Calculated properties

Mg2CdTeSe2 (Cmc21); B3LYP; computed VBM–CBM gap: 2.95 eV
Ag3 Li13 (#38); r2SCAN; magnetic moment: 0.00 Bohr magnetons per atom
Hf3 O1 Rh1 (#63); first-order quasi-harmonic phonons in HSE06 (with r²SCAN's k-mesh correction); degree of cancellation of the positive part of the thermal expansion by negative-γ phonon modes at 300 K with the HSE06 hybrid functional: 0.00 %; HSE06 axial thermal expansivity along a at T = 300 K: 22.4 ppm/°C; coefficient of linear thermal expansion α$_b$ along b at 300 K calculated with the HSE06 hybrid functional: 10.4 ppm/°C; HSE06 linear thermal expansivity parallel to c at T = 300 K: -1.2 ppm/°C; lowest eigenvalue of the HSE06 thermal expansion tensor α$_{ij}$ at T = 300 K: -1.2 ppm/°C; largest principal thermal expansion coefficient α$_{max}$ (HSE06, 300 K): 22.4 ppm/°C
Al1 In1 S4 Zn1 (#82); r2SCAN; mass per unit volume: 3.50 g/cc; decomposition energy ΔE$_d$ (compound minus competing phases): 3 meV/atom; cohesive energy: 3.77 eV atom⁻¹
V3 Zn1 (#65); r2SCAN; computed VBM–CBM gap: 0.00 eV
Ga1 O4 Ru1 (#14); r2SCAN; enthalpy of formation: -1.46 eV atom⁻¹
K2 O3 Zr1 (#62); r2SCAN; mass per unit volume: 3.38 g/cc; decomposition energy ΔE$_d$ (compound minus competing phases): -27 meV/atom; cohesive energy: 5.34 eV atom⁻¹ [experiment: density 3.3 g/cm³ (single crystal, X-ray density, X-ray diffraction)]
Ca2ScO3 (Immm); r2SCAN; r2SCAN resistivity of a square wire of width 8 nm at 300 K, including any spin-orbit correction: 38.5 μΩ-cm; electron mean free time in the Drude model at 300 K: 11.5 fs; Ziman resistivity ρ$_e$-ph at T = 77 K (r²SCAN plus SOC correction, if any): 1.28 μΩ-cm; intraband plasma energy at the r2SCAN level: 4.23 eV; temperature coefficient of the phonon-limited resistivity at 300 K (r2SCAN, with any spin-orbit correction): 0.442 % per K; maximum-to-minimum directional resistivity ratio from r2SCAN with any spin-orbit coupling correction: 1.17